Calculations on Ba2Au5Bi3 (space group Ibam, No. 72) with r2SCAN+rVV10 yield an average Bader volume of Ba of 27.7 Å3, an average Bader volume of Au of 26.7 Å3 and an average Bader volume of Bi of 27.8 Å3.

With DFT (r2SCAN), we obtain for Ba2ScPd3As4 (space group P-4m2) an average Bader volume of Ba of 25.2 Å3, an average Bader volume of Sc of 12.2 Å3, an average Bader volume of Pd of 20.9 Å3 and an average Bader volume of As of 23.9 Å3.

With DFT (r2SCAN), we obtain for La2Ir3PdGe4 (space group P-4m2) an average Bader volume of La of 20.5 Å3, an average Bader volume of Ir of 22.8 Å3, an average Bader volume of Pd of 18.8 Å3 and an average Bader volume of Ge of 15.3 Å3.

With r2SCAN+U, we obtain for K3CaPu2O9 (space group Cm) an average Bader volume of K of 18.4 Å3, an average Bader volume of Ca of 11.6 Å3, an average Bader volume of Pu of 13.5 Å3 and an average Bader volume of O of 15.3 Å3.

Calculations on Rb2NbS3 (space group P-1, No. 2) with r2SCAN+rVV10 yield an average Bader volume of Rb of 29.1 Å3, an average Bader volume of Nb of 15.7 Å3 and an average Bader volume of S of 38.0 Å3.

With r2SCAN+U+rVV10, we obtain for TlCoCl4 (space group P-1, No. 2) an average Bader volume of Tl of 29.8 Å3, an average Bader volume of Co of 11.3 Å3 and an average Bader volume of Cl of 31.3 Å3.

With DFT (r2SCAN), we obtain for Ti2TaV2B6 (space group Cmmm, No. 65) an average Bader volume of Ti of 8.9 Å3, an average Bader volume of Ta of 11.0 Å3, an average Bader volume of V of 10.0 Å3 and an average Bader volume of B of 9.4 Å3.

With DFT (r2SCAN), we obtain for LaScPd3 (space group P21/c, No. 14) an average Bader volume of La of 21.4 Å3, an average Bader volume of Sc of 11.2 Å3 and an average Bader volume of Pd of 22.5 Å3.